| crystal | symmetry | method | net spin moment [Bohr magnetons per atom] |
|---|---|---|---|
| Ba8 Cd1 O24 Zn15 | Fmm2, #42 | r2SCANh | 0.0 |